{"compound": "AlN (space group P6_3mc) doped with 6.7×10²⁰ cm⁻³ of Si replacing 1.39% of the Al atoms", "system": "periodic array of neutral dopants, at the undoped r2SCAN lattice, site symmetry m, no spin-orbit coupling", "method": "DFT (r2SCAN)", "remark": "not checked against measurements; another form is close in energy, and other methods may prefer it", "doping-induced shift of the lowest majority-spin CBM sublevel [eV]": -0.853, "fraction of the majority-spin conduction-band-edge spectral weight in the lowest of its split levels [%]": 13, "doping-induced shift of the second-lowest majority-spin CBM sublevel [eV]": 0.042, "share of spectral weight in the second-lowest sublevel of the split CBM, majority spin [%]": 85}
{"compound": "tetragonal Ta", "space_group": "P4_2/mnm, no. 136", "system": "Zn_{Ta}, the lowest of the inequivalent sites", "method": "DFT (r2SCAN)", "QTAIM atomic charge q(Zn) [e]": -0.77, "μ(Zn) [μ_B]": 0, "trace of the relaxation volume tensor [Å3]": -5.8, "minimum Zn-Ta distance [angstrom]": 2.71}
{"compound": "reaction Ta((CH3)3CN)(N(CH3)2)3(NH3)* → Ta((CH3)3CN)(N(CH3)2)2(NH3)* + N(CH3)2* on N-terminated ε-TaN(10-11)", "method": "optB88-vdW//rev-vdW-DF2", "remark": "this method puts whole depositions too far uphill; a pose with a barely broken bond is lower", "reaction energy for separately adsorbed reactants and products [eV]": -2.19}
{"compound": "amorphous InGaZnO_x (In/Ga/Zn molar ratio 4/1/1)", "system": "O atom (bonded to 4 In; 3.87 Å from the defect) at an O vacancy (charge 0; the missing O was bonded to 4 In; nearest metals In at 1.6 Å, In at 1.9 Å, In at 2.0 Å, In at 2.7 Å and In at 3.6 Å)", "method": "LAK on r2SCAN geometries", "remark": "such values missed their lab check; a learned potential made the glass", "¹⁷O quadrupole coupling C_Q (eQV_zz/h) [MHz]": -1.79}
{"compound": "orthorhombic Hf0.5Zr0.5O2 sandwiched between W(001) electrodes with 6.0 additional O atoms/nm²", "system": "O atom (bonded to 1 W at 2.00 Å and 2 Zr at 2.09 to 2.12 Å; 3.4 Å from the defect's centre; 2.1 Å into the orthorhombic Hf0.5Zr0.5O2 from the electrode's outer plane that the polarization points towards) at C on O's site (in the electrode's outer plane that the polarization points towards) in a stack", "method": "LAK ΔSCF on r2SCAN geometries", "remark": "atoms' shifts narrowly missed their lab check; one small model of the interface; the stack has a lower, rebuilt form; atoms move off their sites", "XPS binding-energy shift of O 1s from the same atom's defect-free value [eV]": 0.82}
{"compound": "extra H atom at an interstitial site near the amorphous La2O3/amorphous SiO2 interface", "system": "1.8 Å into the amorphous La2O3 from interface 2, bonded to 1 O at charge +1, bonded to 3 La at charge -1", "method": "hybrid DFT (HSE06)", "remark": "one site in one model; the H stays a proton, with its electrons on the stack's own atoms", "net spin moment of the cell at charge 0 [μ_B]": 1, "d_min of the H atom (bond to O, q = 0) [angstrom]": 0.988, "IAO atomic charge of H for the defect in charge state 0 [e]": 0.34, "maximum on-site spin moment from Hirshfeld partitioning, on La, charge state 0 [μ_B]": 0.30}
{"compound": "the reaction Mo(PhMe)2* → Mo(cyclo[C(CH2)CHCHCHCHCH])(PhMe)* + H* on Mo(110) precovered with 9.1 O per nm²", "system": "1.75 nm² cell", "method": "RPBE//rev-vdW-DF2", "remark": "the barrier may be too high, as the path starts above the reactants' lowest state; the layer rearranges into a higher form than its reference, and a lower one may exist; any barrier to entering the layer is left out", "saddle-point energy with respect to the gaseous reactant [eV]": 2.05}
{"compound": "amorphous Ga-Zn oxide (Ga:Zn = 2:1)", "system": "Ga atom (bonded to 4 O; 3.81 Å from the defect) at an O vacancy (charge 0; the missing O was bonded to 2 Ga and 1 Zn; nearest metals Zn at 1.3 Å, Ga at 1.6 Å, Ga at 2.8 Å, Ga at 3.2 Å and Ga at 3.5 Å)", "method": "LAK on r2SCAN geometries", "remark": "such values missed their lab check; a learned potential made the glass; includes a lasting rearrangement of the glass", "⁷¹Ga quadrupole coupling constant (C_Q) [MHz]": -20.0}
{"compound": "gas-phase formation of CuCl and SiCl3I from CuI and SiCl4 via ligand exchange", "method": "PBE0-D3(BJ)//ωB97X-D3(BJ)", "remark": "not checked against measurements", "heat of reaction ΔH at 298 K [kJ/mol]": 61.4}
{"compound": "planar-constrained hexagonal h-GaN with 8.33% of the cations replaced by Mg and 8.33% by Zr", "system": "clamped to the wurtzite phase's (0001) plane at 0% biaxial strain, one quasi-random Ga40Mg4Zr4N48 cell", "method": "r2SCAN+rVV10", "remark": "not checked against measurements", "total energy difference with respect to the wurtzite-phase film [meV per formula unit]": 433.9}
{"compound": "hydroxylated (0001) surface of hexagonal La2O3 with 10.0 OH groups per nm²", "system": "surface O atom (bonded to H and 2 La, and to Zr of the adsorbate; level with the adsorbate-free surface's top heavy atom) beside the adsorbed product of the step O-Zr(NMe2)3* + H2O → O-Zr(NMe2)2(OH)* + HNMe2 (earlier: Zr(NMe2)4 binds at O-H and loses NMe2 as HNMe2), coverage 0.83 per nm²", "method": "HSE06 ΔSCF on r2SCAN+rVV10 geometries", "remark": "its lab check passed, but had no case like this; one of several forms of this termination; the surface is metastable, as it has a lower form; the product may have lower forms; a little less sure, as it converged slowly", "O 1s BE (vs. E_vac of the adsorbate-free surface, one-point calibration to experiment) [eV]": 534.71}
{"compound": "Al(N(CH3)2)3 adsorbed on Al-terminated D023-ZrAl3(110)", "method": "detailed balance with unit sticking on optB88-vdW//rev-vdW-DF2", "remark": "the same calculation in rev-vdW-DF2 missed its lab check on binding energies", "log10 of the desorption rate constant in s⁻¹ at 200 °C": -10.7, "log10 of the desorption rate constant in s⁻¹ at 300 °C": -5.4, "log10 of the desorption rate constant in s⁻¹ at 400 °C": -1.7}
{"compound": "V_O–N complex near the interface of SiO2 with Si(001), model 3", "system": "5.6 Å into the amorphous SiO2 from interface 1", "method": "DFT (r2SCAN)", "remark": "one site in one model; not checked against measurements", "nitrogen binding energy referenced to the free atom for a Fermi level at the silicon valence band edge (positive when bound) [eV]": 6.05, "binding energy relative to an isolated N atom with the Fermi level at Si midgap (positive = bound) [eV]": 6.43, "N detachment energy to a free atom (electron chemical potential at the Si conduction band bottom, positive if bound) [eV]": 6.81}
{"compound": "amorphous ternary oxide containing indium and gallium in a mole ratio of 1 to 1", "system": "In atom (bonded to 6 O; 3.35 Å from the defect) at interstitial H (charge -1; as a hydroxyl; nearest metals Ga at 2.3 Å, Ga at 2.6 Å, In at 2.6 Å, Ga at 2.6 Å and In at 2.7 Å)", "method": "LAK on r2SCAN geometries", "remark": "such values missed their lab check, which had only other elements; a learned potential made the glass; metals trap two of the electrons, and in HSE06 such forms are almost never as stable as charge +1; includes a lasting rearrangement of the glass", "QCC C_Q for In-115 [MHz]": -123}
{"compound": "amorphous InGaZnO_x (In/Ga/Zn molar ratio 2/3/1)", "system": "O atom (bonded to 1 Ga and 2 Zn; 2.76 Å from the defect) at an O vacancy holding one H (charge -1; as H on metal; the missing O was bonded to 2 In and 1 Ga; nearest metals In at 1.6 Å, Ga at 2.4 Å, In at 2.4 Å, Ga at 2.8 Å and Zn at 3.1 Å)", "method": "DFT (r2SCAN)", "remark": "not checked against measurements; a learned potential made the glass; metals trap two of the electrons, and in HSE06 such forms are almost never as stable as charge +1; without the cell's charged background, about 0.2 eV higher per unit of positive charge; with the core hole its sign may differ", "initial-state oxygen 1s core-electron binding energy minus its mean value in the film without defects [eV]": -0.38, "defect-induced initial-state shift in the O 1s binding energy of the same atom [eV]": -0.31}
{"compound": "h-BN", "system": "V_{N}–C_{N} complex, at the measured lattice, charge +1, spin 1/2, about Cs symmetry, nucleus: N with 3 B at 1.41 to 1.47 Å, 2.48 Å from the atom with the most spin", "method": "r2SCAN on HSE06 geometries", "quadrupolar coupling constant CQ for nitrogen-14 [MHz]": -0.80, "integrated spin magnetization in the atom's Voronoi volume [electrons]": 0.048}
{"compound": "ZrN(100) + 1.2 O/nm² (adsorbed on the bare surface)", "system": "0.84 nm² cell", "method": "r2SCAN+rVV10", "remark": "a rebuilt layer, which a real surface needn't reach", "work function Φ [eV]": 3.64, "change in surface work function compared with the surface before modification [eV]": 1.35}
{"compound": "amorphous ternary oxide containing gallium and zinc in a mole ratio of 1 to 1", "system": "O atom (neighbours Ga at 1.87 Å (which has 4 O), Ga at 1.89 Å (4 O), Ga at 1.91 Å (3 O); 2.98 Å from the defect) at an O vacancy (charge 0; the missing O was bonded to 1 Ga and 2 Zn; nearest metals Ga at 1.4 Å, Zn at 1.5 Å, Zn at 1.8 Å, Ga at 3.3 Å and Ga at 3.4 Å)", "method": "r2SCAN ΔSCF", "remark": "not checked against measurements; a learned potential made the glass", "O 1s binding energy relative to the average for oxygen in the defect-free film [eV]": 0.46}
{"compound": "amorphous InGaZnO_x (In/Ga/Zn molar ratio 1/3/6)", "system": "O atom (bonded to 1 Ga and 3 Zn at 1.86 to 2.04 Å), defect-free, quenched sample 5", "method": "HSE06 on r2SCAN geometries", "remark": "such values missed their lab check; a learned potential made the glass", "¹⁷O quadrupole coupling C_Q (eQV_zz/h) [MHz]": -1.27}
{"compound": "4H-SiC(0001), with one H on each top Si atom, after replacing 9.2 H per nm² by Cl", "system": "reaction H(surface) + 1/2 Cl2(g) → Cl(surface) + 1/2 H2(g), 0.98 nm² cell", "method": "RPBE//r2SCAN+rVV10", "remark": "r2SCAN+rVV10 missed its lab check on metals; a rebuilt layer, which a real surface needn't reach; on the hexagonally stacked one of this polytype's two terraces", "mean energy change of the reaction on going from zero to this coverage [eV]": -1.14}
{"compound": "amorphous Ga2O3 (a-Ga2O3)", "system": "O atom (bonded to 3 Ga; to 4 Ga without the defect; 2.45 Å from the defect) at an O vacancy with one H 2.4 Å away (charge -1; as H on metal; the missing O was bonded to 4 Ga; the metals nearest to the vacant site are Ga at 1.2 Å, Ga at 1.5 Å, Ga at 3.2 Å, Ga at 3.4 Å and Ga at 3.4 Å)", "method": "LAK on r2SCAN geometries", "remark": "such values missed their lab check; a learned potential made the glass; metals trap two of the electrons", "¹⁷O quadrupole coupling C_Q (eQV_zz/h) [MHz]": 5.05}
{"compound": "Zr(NMe2)4 adsorbed on Si(111), with one CH3 on each top Si atom", "system": "coverage 0.87 per nm², intact", "method": "HSE06-D3//r2SCAN+rVV10", "remark": "not checked against measurements", "adsorption energy (negative if bound) [eV]": -0.61}
{"compound": "the aqueous cleavage of the Si-N bond of Si(NH2)3-NH2 (a cluster model of silicon nitride) by F⁻", "system": "4 further explicit waters, etchant at 1 mol/L, associative path", "method": "PBE0-D3(BJ)/SMD//B3LYP-D4", "remark": "this method missed its lab check", "G(TS3, Si-N breaking) − ΣG(isolated reactants) at 25 °C [kJ/mol]": 47.0, "relative free energy of the product complex (PC) at 25 °C, with the sum of the isolated reactants set to zero [kJ/mol]": -16.5}
{"compound": "GaN", "system": "N_{i}–Mn_{Ga} complex, charge -1, spin 2, about Cs symmetry, nucleus: Ga with 4 N at 1.89 to 1.96 Å, 3.21 Å from the atom with the most spin, mean of 2 alike", "method": "r2SCAN on HSE06 geometries", "remark": "the isotropic part lacks core polarization; in a test radical the isotropic part was over 25% off the all-electron value", "⁶⁹Ga isotropic hyperfine coupling [MHz]": 9.65, "axial hyperfine coupling constant b of ⁶⁹Ga (with A∥ = a + 2b) [MHz]": 0.46}
{"compound": "Al8SbAs7", "space_group": "F-43m", "system": "N on As's site, an ordered alloy, on the 24g site with 4 Al neighbours at a mean 2.47 Å, with the pure elements as reservoirs", "method": "r2SCAN with HSE06 band edges", "remark": "not checked against measurements", "formation energy ΔEf with the Fermi level at the center of the bandgap [eV]": 0.41, "most stable charge state with the Fermi level at midgap [e]": 0.00}
{"compound": "MgO", "space_group": "Fm-3m", "system": "S on O's site, charge +3, spin 1/2, about C1 symmetry, nucleus: O with 6 Mg at 2.10 to 2.17 Å, 2.84 Å from the atom with the most spin", "method": "DD-PBE0 on HSE06 geometries", "remark": "this charge is never the stable one", "isotropic ¹⁷O HFCC [MHz]": -13.7, "¹⁷O dipolar hyperfine coupling T (A∥ = a_iso + 2T) [MHz]": -12.8, "¹⁷O quadrupolar coupling constant CQ [MHz]": 1.46, "integrated spin magnetization in the atom's Voronoi volume [electrons]": 0.075}
{"compound": "the reaction Al(N(CH3)2)3* → Al(N(CH3)2)2* + N(CH3)2* on Al-terminated RuAl(100) precovered with 2.5 (Cp) per nm²", "system": "1.61 nm² cell", "method": "rev-vdW-DF2", "remark": "this method missed its lab check on clean surfaces' barriers", "Ea from the adsorbed reactant [eV]": 0.90}
{"compound": "supported 5-atom W cluster on adsorbate-free C54-TiSi2(001)", "system": "lowest form found, unreacted with the surface", "method": "DFT (PBEsol)", "remark": "the same calculation in r2SCAN+rVV10 missed its lab check; rests on an intact structure that is metastable against reacting with the surface; the thin slab distorts; the surface is metastable, as it has a lower form", "Eb/n relative to isolated adatoms (positive = attractive) [eV]": 1.42, "binding energy of one atom to the rest of the adsorbed cluster, relative to an isolated adatom (positive if bound) [eV]": 1.62, "ΔE per atom relative to bulk metal [eV]": 1.71, "energy released per atom on forming the adsorbed cluster from free gas-phase atoms (positive if exothermic) [eV]": 7.44, "binding energy relative to separate adsorbed clusters of 3 and 2 atoms (positive if bound) [eV]": 2.49}
{"compound": "zinc blende Al0.67Sc0.33N with P on 2.08% of the anion sites", "system": "stress-free, one quasi-random Al32Sc16PN47 cell", "method": "DFT (r2SCAN)", "remark": "not checked against measurements", "unit-cell dimension a [angstrom]": 4.559}
{"compound": "amorphous HfO2 with 6.7 F per nm²", "system": "etch step *HfF4 + HCl(g) → *HfF4-Cl + H (on 1 O), where Cl is shared with Hf (HCl splitting its H-Cl bond), at a site where one Hf atom starts bonded to O at 1.96, O at 2.03, O at 2.03, F at 2.16, F at 2.18, F at 2.25, F at 2.43 Å, 1.19 nm² cell", "method": "r2SCAN+rVV10", "remark": "not checked against measurements; a barrierless path may exist; a higher saddle may lie on the way; one patch of a glass that a learned potential made; one site of one small amorphous model; other bonds change too; the product isn't quite the equation's; the saddle covers only a later part of the step; the saddle covers only part of the step; the saddle may be that of another motion; the surface is metastable, as it has a lower form", "activation barrier in the reverse direction [eV]": 0.61}
{"compound": "amorphous InGaZnO_x (In/Ga/Zn molar ratio 2/1/1)", "system": "O atom (bonded to 2 In and 1 Ga; 3.85 Å from the defect) at an O vacancy holding one H (charge -1; as H on metal; the missing O was bonded to 1 Ga and 2 Zn; nearest metals Zn at 1.6 Å, Ga at 1.6 Å, Zn at 2.6 Å, Zn at 2.7 Å and Zn at 3.4 Å)", "method": "HSE06 on r2SCAN geometries", "remark": "such values missed their lab check; a learned potential made the glass; it may ionize in a larger cell; metals trap two of the electrons, and in HSE06 such forms are almost never as stable as charge +1", "¹⁷O quadrupole coupling C_Q (eQV_zz/h) [MHz]": 5.19}
{"compound": "bare Rh(111)", "system": "C atom (in C2H6Al; bonded to 3 H and Al) of the adsorbed product of the step AlMe3 → AlMe2* + Me*, coverage 1.01 per nm²", "method": "r2SCAN+rVV10", "remark": "the product may have lower forms", "bonded C–H distance [angstrom]": 1.09, "bonded C–Al distance [angstrom]": 1.95, "height relative to the topmost heavy atom of the surface before adsorption [angstrom]": 3.8}